{"formula": "bare Ru(0001)", "case": "tetrakis(dimethylamido)hafnium adsorbed on a full inhibitor layer of butanal (bound by butanal → C4H7O* + ½ H2; 3.8 per nm²), less one molecule per cell,, 1.57 nm² cell", "xc": "r²SCAN+rVV10", "remark": "not checked against measurements", "E_ads of the molecule (negative = bound) [eV]": -1.16}
{"formula": "bare (-111) surface of monoclinic HfO2", "case": "F atom (bonded to C, and to Hf of the surface) of intact adsorbed hexafluoroacetylacetone (enol), coverage 0.76 per nm²", "xc": "HSE06 ΔSCF on r²SCAN+rVV10 geometries", "remark": "its lab check passed, but had no case like this; at best metastable, as a reacted form is lower", "BE(F 1s) relative to E_vac of the surface prior to adsorption (single-line experimental calibration) [eV]": 692.96}
{"formula": "low-density amorphous InGaZnO4 (4.75 g/cm³)", "case": "O atom (bonded to 1 Ga and 2 Zn; 3.47 Å from the defect) at interstitial H (charge -1; as a hydroxyl; nearest metals Ga at 2.3 Å, Zn at 2.5 Å, Ga at 2.7 Å, Ga at 2.8 Å and Zn at 3.0 Å)", "xc": "r2SCAN meta-GGA", "remark": "such values missed their lab check; a learned potential made the glass; it may ionize in a larger cell; metals trap two of the electrons, and in HSE06 such forms are almost never as stable as charge +1; includes a lasting rearrangement of the glass", "nuclear quadrupole coupling constant C_Q of ¹⁷O [MHz]": 3.70, "ηQ": 0.35}
{"formula": "CH3C(CH)CH3_ads on copper (111)", "xc": "rev-vdW-DF2", "remark": "this method missed its lab check", "formation energy (reference species: CH4(g), H2(g)) [eV]": 3.66}
{"formula": "molecular O2 at an interstitial site in a-In2O3", "case": "at a site beside a void where it rests at charge 0 as a triplet O2 molecule, with O bonded to no metal, and O bonded to no metal", "xc": "DD-PBE0", "remark": "a learned potential made the glass; not checked against measurements, and a related check on crystals missed; one site in one model", "(0/-) defect level below the bottom of the conduction band [eV]": -0.15}
{"formula": "a-SiO2 slab with 4.1 surface OH per nm²", "case": "full inhibitor layer of butyl(dimethylamino)dimethylsilane (bound by SiMe2(nBu)(NMe2) + H* → SiC6H15* + C2H7N), 1.45 nm² cell, 2.1 molecules per nm²", "xc": "rev-vdW-DF2//r²SCAN+rVV10", "remark": "r2SCAN+rVV10 missed its lab check on layers' densities and losses; one patch of a glass that a learned potential made; the slab has a lower form", "mean energy of reaction per molecule [eV]": -1.12, "reaction energy of re-inserting the least stable molecule into the layer [eV]": -1.24}
{"formula": "a-In–Ga–Zn–O with cation ratio In:Ga:Zn = 10:1:1", "case": "O atom (bonded to 3 In; 3.09 Å from the defect) at interstitial H (charge -1; as a hydroxyl; nearest metals In at 2.5 Å, In at 2.6 Å, In at 2.8 Å, In at 2.8 Å and Zn at 3.4 Å)", "xc": "LAK on r²SCAN geometries", "remark": "such values missed their lab check; a learned potential made the glass; it may ionize in a larger cell; metals trap two of the electrons, and in HSE06 such forms are almost never as stable as charge +1", "nuclear quadrupole coupling constant C_Q of ¹⁷O [MHz]": 5.66}
{"formula": "an O vacancy with added H and F near the interface of amorphous HfO2 on amorphous InGaZn4O7", "case": "0.2 Å into the amorphous HfO2 from interface 1", "xc": "HSE06 hybrid DFT", "remark": "one site in one model; not checked against measurements", "binding energy (positive if bound) relative to a free H atom and a free F atom (charge 0 before and after) [eV]": 8.47}
{"formula": "zircon-type HfSiO4", "case": "substitutional Ge impurity at the Hf site (Ge_Hf), charge -1, spin 1/2, about C2v symmetry, nucleus: O with 1 Si at 1.62 Å, 1 Ge at 2.10 Å and 1 Hf at 2.12 Å, 2.1 Å from the atom with the most spin, mean of 2 alike", "xc": "HSE06 hybrid DFT", "remark": "this charge is never the stable one", "a_iso(¹⁷O) [MHz]": -14.4, "b(¹⁷O) in A∥ = a + 2b [MHz]": -6.62, "¹⁷O quadrupole coupling constant [MHz]": 3.46, "quadrupolar asymmetry parameter ηQ": 0.48, "Voronoi spin population of the atom [electrons]": 0.038, "s-orbital spin population in the atom's PAW sphere [electrons]": 0.002}
{"formula": "the reaction Mo(NH)(OH)Cl* → Mo(OH)Cl* + NH* on Mo/N-terminated β-Mo2N(001)", "xc": "harmonic transition-state theory on r²SCAN+rVV10//rev-vdW-DF2", "remark": "the same calculation in rev-vdW-DF2 missed its lab check on barriers; a much lower path may exist", "log10(kf/s⁻¹) at 200 °C": -1.3, "log10(kf/s⁻¹) at 300 °C": 1.1, "log10(kf/s⁻¹) at 400 °C": 2.8, "log10 of the reverse rate constant in s⁻¹ at 300 °C, per site at unit coverages": 3.1}
{"formula": "SiMe3(NMe2) adsorbed on bare hexagonal La2O3(0001)", "case": "coverage 0.83 per nm², intact", "xc": "r²SCAN+rVV10", "remark": "not checked against measurements", "adsorption energy, defined as E(adsorbate/surface) − E(surface) − E(free adsorbate) [eV]": -0.95}
{"formula": "gas-phase dissociative ionization e⁻ + ZnEt2(NH3) → ZnEt2⁺ + NH3 + 2 e⁻", "xc": "ωB97M-V//ωB97X-D3(BJ)", "remark": "not checked against measurements", "thermodynamic threshold energy at 0 K [eV]": 8.52}